First-principles data

* 2H-MoTe₂ [P6₃/mmc], Ga replacing Mo: r2SCAN+rVV10 (remark: this charge state isn't settled) distance from the Ga atom to its nearest neighbour, Te (charge +1) 2.68 Å, displacement of the Ga atom from the lattice site (charge +1) 1.06 Å, distance from the Ga atom to its nearest neighbour, Te (charge 0) 2.69 Å, displacement of the Ga atom from the lattice site (charge 0) 0.49 Å, distance from the Ga atom to its nearest neighbour, Te (charge -1) 2.75 Å, displacement of the Ga atom from the lattice site (charge -1) 0.09 Å